Compound & Symmetry & Case & Method & Computed energy gap [eV] & observed \\
\hline
KTaO3 & Pm-3m & +1.6% biaxial strain in the (001) plane & revPBE & 2.15 & unstrained KTaO3 (perovskite, Pm-3m): band gap 3.5 eV (approximate) \\
Ti$_2$Fe$_4$SnC & #123 & -3.6% (100) biaxial strain & PBE & 0.00 & - \\